DFT results

[PBEsol ΔSCF on HSE06 geometries] amorphous SiO2 with an amorphous Al2O3 overlayer, Si atom (bonded to 3 O at 1.63 to 1.71 Å and 1 Al at 2.39 Å; 1.5 Å from the defect's centre; 0.3 Å into the amorphous Al2O3 from the interface) at an O vacancy (charge 0; 0.6 Å into the amorphous Al2O3 from the interface) in a stack (remark: atoms' shifts narrowly missed their lab check; one small model of the interface; the frozen core made Si's shifts 12% too large in test molecules; includes this model's interface dipole): core-level Si 2p binding-energy shift (relative to the mean line inside the amorphous SiO2 without the defect) = -1.63 eV, initial-state part of the Si 2p shift (relative to the mean line inside the amorphous SiO2 without the defect) = -0.93 eV, final-state (screening) part of the Si 2p shift (relative to the mean line inside the amorphous SiO2 without the defect) = -0.70 eV
[RPBE//rev-vdW-DF2] Al(acetylacetonate)(CH3)2/RhAl(110) (Al/Rh-terminated), acac: acetylacetonate (remark: the same calculation in rev-vdW-DF2 missed its lab check): adsorption energy (negative if bound) = 0.82 eV, formation energy (against Al(s), CH4(g), H2O(g) and H2(g)) = 6.62 eV
[rev-vdW-DF2] reaction Ta(CH3O)5(g) + 2 SiH2I2(g) → TaSi2(s) + 5 CO(g) + 15/2 H2(g) + 4 HI(g) (remark: this method missed its lab check, putting depositions too far uphill): electronic reaction energy = 12.63 eV, reaction free energy with each gas at 1 bar (200 °C) = 2.39 eV, reaction free energy with each gas at 1 bar (300 °C) = 0.68 eV, reaction free energy with each gas at 1 bar (400 °C) = -1.04 eV
[r2SCAN+rVV10//rev-vdW-DF2] surface reaction Al(N(CH3)2)[MeC(NMe)2]* → Al(N(CH3)2)* + MeC(NMe)2* on NiAl(110) terminated by Al and Ni, Me-amd: N,N'-dimethylacetamidinate (remark: the same calculation in rev-vdW-DF2 missed its lab check; the saddle has no imaginary mode on a rigid slab; DFT didn't follow the whole path): activation barrier from the adsorbed reactant = 0.99 eV
[DFT-PBEsol] polar orthorhombic (Pca21) ZrO2 with La on 3.12% of the cation sites and F on 1.56% of the anion sites, stress-free, one quasi-random Zr31LaO63F cell, uniform polarization reversal with oxygen crossing the cation planes, through Pbcm (remark: not checked against measurements): switching barrier = 132.0 meV per formula unit, energy of the reversed state relative to the start, with the dopants left in place = -0.1 meV per formula unit, spontaneous polarization (half the charge switched along c) = 65.8 μC/cm²
[ωB97M-V/SMD//B3LYP-D4] SiO2 model cluster Si(OH)3-OSiH3 at the second transition state of its silicon–oxygen bond scission by HF in aqueous medium, 4 further explicit waters, etchant at 1 mol/L, associative path; at this point: H transfer: Si-O Wiberg bond order (bond to the leaving group) = 0.41, intrinsic atomic orbital charge on the central Si = 1.91 e, intrinsic atomic orbital charge on the leaving O = -0.90 e
[transition-state theory on ωB97M-V//PBE0-D3(BJ)] gas-phase reaction Te(NEt2)2 + H2O → Te(NEt2)(OH) + HNEt2 (remark: not checked against measurements; the barrier from the reactants' complex may be much higher): log10 of the rate per molecule in s⁻¹ under 100 Pa of the co-reactant (200 °C) = -1.9, log10 of the rate per molecule in s⁻¹ under 100 Pa of the co-reactant (300 °C) = -1.2, log10 of the rate per molecule in s⁻¹ under 100 Pa of the co-reactant (400 °C) = -0.7
[r2SCAN ΔSCF on r2SCAN+rVV10 geometries] uncovered, distorted (100) face of TaN in its cubic phase, F atom (in F2S; bonded to S; one of 2 alike) of reacted SF6 (split into F2S (on Ta) and 4 × F (on Ta)), coverage 0.65 × 10¹⁴ cm⁻² (remark: its lab check passed, but had no case like this; the thin slab distorts; the surface is metastable, as it has a lower form; the slab is probably too thin, so it may be 0.4 eV off; other products may be lower): core-level F 1s binding energy (from the Fermi level, calibrated to one measured line) = 686.11 eV
[DFT-r2SCAN] diamond-cubic Ge (Fd-3m), C on Ge's site next to Sn on Ge's site, at the measured lattice, charge 0 (remark: such values missed their lab check; one k-point can split like atoms by about 0.3 eV): initial-state Ge 2p binding-energy shift from the perfect crystal (mean over 3 atoms 2.6 Å from the defect's centre) = 0.40 eV, initial-state Ge 2p binding-energy shift from the perfect crystal (mean over 3 atoms 3.3 Å from the defect's centre) = -0.10 eV, initial-state Ge 2p binding-energy shift from the perfect crystal (mean over 5 atoms 4.0 Å from the defect's centre) = 0.06 eV, initial-state Ge 2p binding-energy shift from the perfect crystal (mean over 2 atoms 4.3 Å from the defect's centre) = -0.06 eV, initial-state Ge 2p binding-energy shift from the perfect crystal (mean over 3 atoms 4.8 Å from the defect's centre) = 0.00 eV
[DFT-PBEsol] AlN (P63mc), ordered alloy with Sc on 1 of 8 Al sites, wurtzite structure, neutral Al7ScN8 cell of symmetry P3m1, in tension along [0001], other stresses relaxed (remark: not checked against measurements; earlier instabilities weren't tested): ideal tensile strength (first peak of the true stress) = 35.5 GPa, engineering tensile strain at the peak stress = 16 %, change in the ideal tensile strength from the pure host's = -13.6 %
[harmonic transition-state theory on r2SCAN+rVV10//rev-vdW-DF2] *MoOBr → *MoBr + *O over Mo(321) (remark: the same calculation in rev-vdW-DF2 missed its lab check on barriers; the barrier may be far too high, as the path may not begin at the reactant's lowest pose): log10 of the forward rate constant in s⁻¹ (200 °C) = 6.2, log10 of the forward rate constant in s⁻¹ (300 °C) = 7.4, log10 of the forward rate constant in s⁻¹ (400 °C) = 8.2, log10 of the backward rate constant in s⁻¹ (300 °C, per site at unit coverages) = 5.7
[DFT-r2SCAN] O interstitial in 4:1:1 (In:Ga:Zn) amorphous In-Ga-Zn oxide, peroxo site, q = 0 geometry: d(O–Zn) = 2.04 Å, d(O–In) = 2.20 and 2.46 Å, d(O′–In) = 2.10 and 2.35 Å (remark: a learned potential made the glass; not checked against measurements, and a related check on crystals missed; a single hole may be bound too weakly; one site in one model): effective correlation energy U = -0.58 eV